Simulation summary

clean GaN(10-10) surface with an adsorbed Ti_6 cluster, lowest-energy isomer identified, without surface reaction; DFT (PBEsol) (remark: the same calculation in r2SCAN+rVV10 missed its lab check; a larger cell may hold a lower, longer shape; rests on an intact structure that is metastable against reacting with the surface); cluster binding energy per atom vs. separated adatoms on the surface (positive = bound) 0.16 eV; energy to remove one atom from the cluster as an isolated adatom 0.53 eV; formation energy per atom with respect to bulk metal 0.70 eV; average energy per atom needed to remove all atoms of the cluster from the surface to vacuum as free atoms 5.12 eV; E_frag (3 + 3 atoms, fragments adsorbed) 0.02 eV
Ir_6 on 2D hexagonal BN (monolayer), lowest-energy isomer identified, without surface reaction; DFT (PBEsol) (remark: the same calculation in r2SCAN+rVV10 missed its lab check); cluster binding energy per atom vs. separated adatoms on the surface (positive = bound) 3.47 eV; energy to remove one atom from the cluster as an isolated adatom 5.25 eV; formation energy per atom with respect to bulk metal 3.28 eV; average energy per atom needed to remove all atoms of the cluster from the surface to vacuum as free atoms 5.10 eV; E_frag (4 + 2 atoms, fragments adsorbed) 5.68 eV; E_frag (3 + 3 atoms, fragments adsorbed) 6.19 eV
a 2-atom Ni cluster on a free monolayer of MoS2, with one top S in 16 missing, lowest form found, unreacted with the surface; rev-vdW-DF2 (remark: the same calculation in r2SCAN+rVV10 missed its lab check; each separated part has a vacancy of its own); cluster binding energy per atom vs. separated adatoms on the surface (positive = bound) -0.56 eV; energy to remove one atom from the cluster as an isolated adatom -1.11 eV
palladium cluster containing 3 atoms, supported on copper(100), lowest-energy isomer identified, without surface reaction; RPBE (remark: the same calculation in r2SCAN+rVV10 missed its lab check); cluster binding energy per atom vs. separated adatoms on the surface (positive = bound) 0.13 eV; energy to remove one atom from the cluster as an isolated adatom 0.23 eV; average energy per atom needed to remove all atoms of the cluster from the surface to vacuum as free atoms 3.00 eV
a 3-atom Ir cluster on bare NiAl(110), lowest form found, unreacted with the surface; RPBE (remark: the same calculation in r2SCAN+rVV10 missed its lab check); cluster binding energy per atom vs. separated adatoms on the surface (positive = bound) 0.44 eV; energy to remove one atom from the cluster as an isolated adatom 0.90 eV; formation energy per atom with respect to bulk metal 1.14 eV; average energy per atom needed to remove all atoms of the cluster from the surface to vacuum as free atoms 5.39 eV
a 3-atom Ru cluster on Ru(0001), with a full layer of H in fcc hollows, lowest form found, including any reaction with the surface; DFT (PBEsol) (remark: the same calculation in r2SCAN+rVV10 missed its lab check; it reacts with the surface, and a lower structure may well be missing); cluster binding energy per atom vs. separated adatoms on the surface (positive = bound) 1.30 eV; formation energy per atom with respect to bulk metal 1.63 eV; average energy per atom needed to remove all atoms of the cluster from the surface to vacuum as free atoms 6.14 eV
clean TiN(100) surface with an adsorbed W_2 cluster, lowest-energy isomer identified, without surface reaction; r2SCAN+rVV10 (remark: this method missed its lab check); cluster binding energy per atom vs. separated adatoms on the surface (positive = bound) 1.38 eV; energy to remove one atom from the cluster as an isolated adatom 2.75 eV; formation energy per atom with respect to bulk metal 3.71 eV; average energy per atom needed to remove all atoms of the cluster from the surface to vacuum as free atoms 4.64 eV
Mo_4 cluster on the bare WC(0001) surface with W as the outermost layer, lowest-energy isomer identified, without surface reaction; DFT (PBEsol) (remark: the same calculation in r2SCAN+rVV10 missed its lab check); cluster binding energy per atom vs. separated adatoms on the surface (positive = bound) 0.54 eV; energy to remove one atom from the cluster as an isolated adatom 1.11 eV; formation energy per atom with respect to bulk metal 0.97 eV; average energy per atom needed to remove all atoms of the cluster from the surface to vacuum as free atoms 6.15 eV; E_frag (2 + 2 atoms, fragments adsorbed) 1.48 eV
Al_2/Si(100)-p(2×2), clean, asymmetric dimers, lowest-energy isomer identified, without surface reaction; DFT (PBEsol) (remark: the same calculation in r2SCAN+rVV10 missed its lab check); cluster binding energy per atom vs. separated adatoms on the surface (positive = bound) 0.40 eV; energy to remove one atom from the cluster as an isolated adatom 0.80 eV; formation energy per atom with respect to bulk metal 0.04 eV; average energy per atom needed to remove all atoms of the cluster from the surface to vacuum as free atoms 3.76 eV
a 3-atom Ir cluster on hydroxylated monoclinic HfO2(-111), with 2.3 terminal OH and 2.3 bridging OH per nm², lowest form found, including any reaction with the surface; rev-vdW-DF2 (remark: the same calculation in r2SCAN+rVV10 missed its lab check; may include a change of the surface itself; it reacts with the surface, and a lower structure may well be missing); cluster binding energy per atom vs. separated adatoms on the surface (positive = bound) 1.12 eV; formation energy per atom with respect to bulk metal 2.87 eV; average energy per atom needed to remove all atoms of the cluster from the surface to vacuum as free atoms 4.84 eV
a 3-atom Ag cluster on α-cristobalite SiO2(101) with 4.9 F per nm², lowest form found, unreacted with the surface; rev-vdW-DF2 (remark: the same calculation in r2SCAN+rVV10 missed its lab check); cluster binding energy per atom vs. separated adatoms on the surface (positive = bound) 0.85 eV; energy to remove one atom from the cluster as an isolated adatom 0.81 eV; formation energy per atom with respect to bulk metal 1.76 eV; average energy per atom needed to remove all atoms of the cluster from the surface to vacuum as free atoms 1.00 eV
Cu2 cluster adsorbed on the clean (-111) surface of monoclinic ZrO2, lowest-energy isomer identified, without surface reaction; r2SCAN+rVV10 (remark: this method missed its lab check); cluster binding energy per atom vs. separated adatoms on the surface (positive = bound) 0.84 eV; energy to remove one atom from the cluster as an isolated adatom 1.68 eV; formation energy per atom with respect to bulk metal 1.67 eV; average energy per atom needed to remove all atoms of the cluster from the surface to vacuum as free atoms 2.47 eV
a 4-atom Ta cluster on graphene, lowest form found, unreacted with the surface; DFT (PBEsol) (remark: the same calculation in r2SCAN+rVV10 missed its lab check); cluster binding energy per atom vs. separated adatoms on the surface (positive = bound) 3.28 eV; energy to remove one atom from the cluster as an isolated adatom 4.49 eV; formation energy per atom with respect to bulk metal 3.45 eV; average energy per atom needed to remove all atoms of the cluster from the surface to vacuum as free atoms 5.48 eV; E_frag (2 + 2 atoms, fragments adsorbed) 5.78 eV
aluminum cluster containing 3 atoms, supported on silver(111), lowest-energy isomer identified, without surface reaction; RPBE (remark: the same calculation in r2SCAN+rVV10 missed its lab check); cluster binding energy per atom vs. separated adatoms on the surface (positive = bound) 0.48 eV; energy to remove one atom from the cluster as an isolated adatom 0.80 eV; formation energy per atom with respect to bulk metal 0.65 eV; average energy per atom needed to remove all atoms of the cluster from the surface to vacuum as free atoms 2.51 eV
a 3-atom Cu cluster on bare α-MoO3(010), lowest form found, unreacted with the surface; r2SCAN+rVV10 (remark: this method missed its lab check; may include a change of the surface itself; the program warned about an electronic state); cluster binding energy per atom vs. separated adatoms on the surface (positive = bound) 0.03 eV; energy to remove one atom from the cluster as an isolated adatom -0.14 eV
clean AlN(10-10) surface with an adsorbed Mo_4 cluster, lowest-energy isomer identified, without surface reaction; r2SCAN+rVV10 (remark: this method missed its lab check; the flat form isn't level); cluster binding energy per atom vs. separated adatoms on the surface (positive = bound) 1.55 eV; energy to remove one atom from the cluster as an isolated adatom 2.12 eV; formation energy per atom with respect to bulk metal 2.25 eV; average energy per atom needed to remove all atoms of the cluster from the surface to vacuum as free atoms 3.74 eV; E_frag (2 + 2 atoms, fragments adsorbed) 1.65 eV
Sn_4 on bare β-Mo2N-type tetragonal W2N(001), lowest-energy isomer identified, without surface reaction; DFT (PBEsol) (remark: the same calculation in r2SCAN+rVV10 missed its lab check; the surface is metastable, as it has a lower form); cluster binding energy per atom vs. separated adatoms on the surface (positive = bound) -0.28 eV; E_frag (2 + 2 atoms, fragments adsorbed) 0.93 eV
6-atom Cu cluster on β-Si3N4(0001) with 6.0 Si-H and 6.0 NH per nm², lowest-energy isomer identified, without surface reaction; rev-vdW-DF2 (remark: the same calculation in r2SCAN+rVV10 missed its lab check; rests on an intact structure that is metastable against reacting with the surface); cluster binding energy per atom vs. separated adatoms on the surface (positive = bound) 1.55 eV; energy to remove one atom from the cluster as an isolated adatom 2.38 eV; formation energy per atom with respect to bulk metal 1.46 eV; average energy per atom needed to remove all atoms of the cluster from the surface to vacuum as free atoms 2.14 eV; E_frag (4 + 2 atoms, fragments adsorbed) 1.78 eV; E_frag (3 + 3 atoms, fragments adsorbed) 2.60 eV
Mo_4 cluster on the clean α-Al2O3(0001) surface, lowest-energy isomer identified, without surface reaction; r2SCAN+rVV10 (remark: this method missed its lab check); cluster binding energy per atom vs. separated adatoms on the surface (positive = bound) 2.06 eV; energy to remove one atom from the cluster as an isolated adatom 2.85 eV; formation energy per atom with respect to bulk metal 2.65 eV; average energy per atom needed to remove all atoms of the cluster from the surface to vacuum as free atoms 3.34 eV; E_frag (2 + 2 atoms, fragments adsorbed) 2.98 eV
Ta_4 on clean β-Mo2N(001), lowest-energy isomer identified, without surface reaction; r2SCAN+rVV10 (remark: this method missed its lab check; rests on an intact structure that is metastable against reacting with the surface; the slab's magnetism may be an artefact); cluster binding energy per atom vs. separated adatoms on the surface (positive = bound) 0.83 eV; energy to remove one atom from the cluster as an isolated adatom 1.80 eV; formation energy per atom with respect to bulk metal 1.19 eV; average energy per atom needed to remove all atoms of the cluster from the surface to vacuum as free atoms 7.12 eV; E_frag (2 + 2 atoms, fragments adsorbed) 2.15 eV
antimony cluster containing 5 atoms, supported on molybdenum(110), lowest-energy isomer identified, without surface reaction; r2SCAN+rVV10 (remark: this method missed its lab check; a much lower form may have been missed; a larger cell may hold a lower, longer shape); cluster binding energy per atom vs. separated adatoms on the surface (positive = bound) -0.20 eV; energy to remove one atom from the cluster as an isolated adatom -0.07 eV; average energy per atom needed to remove all atoms of the cluster from the surface to vacuum as free atoms 4.66 eV; E_frag (3 + 2 atoms, fragments adsorbed) -0.30 eV
Cu_3 on clean Ta-terminated θ-TaN(0001), lowest-energy isomer identified, without surface reaction; r2SCAN+rVV10 (remark: this method missed its lab check; the program warned about an electronic state; the slab's magnetism may be an artefact); cluster binding energy per atom vs. separated adatoms on the surface (positive = bound) 0.12 eV; energy to remove one atom from the cluster as an isolated adatom 0.26 eV; formation energy per atom with respect to bulk metal -0.15 eV; average energy per atom needed to remove all atoms of the cluster from the surface to vacuum as free atoms 4.29 eV
a 6-atom Ru cluster on bare RuO2(110), lowest form found, unreacted with the surface; RPBE (remark: the same calculation in r2SCAN+rVV10 missed its lab check; the slab's magnetism may be an artefact); cluster binding energy per atom vs. separated adatoms on the surface (positive = bound) 1.58 eV; energy to remove one atom from the cluster as an isolated adatom 2.51 eV; formation energy per atom with respect to bulk metal 1.38 eV; average energy per atom needed to remove all atoms of the cluster from the surface to vacuum as free atoms 4.60 eV
a 6-atom Ru cluster on Ir(111), lowest form found, unreacted with the surface; DFT (PBEsol) (remark: the same calculation in r2SCAN+rVV10 missed its lab check); cluster binding energy per atom vs. separated adatoms on the surface (positive = bound) 0.95 eV; energy to remove one atom from the cluster as an isolated adatom 1.58 eV; formation energy per atom with respect to bulk metal 1.15 eV; average energy per atom needed to remove all atoms of the cluster from the surface to vacuum as free atoms 6.62 eV; E_frag (4 + 2 atoms, fragments adsorbed) 1.86 eV; E_frag (3 + 3 atoms, fragments adsorbed) 1.84 eV